DFT results

r2SCAN+SOC run on intermetallic TaPtZn2 (P4mm, #99) finished: V/N = 14.9 A^3/atom
SCAN run on intermetallic SrMg6InGa (P4mm, #99) finished: V/N = 24.4 A^3/atom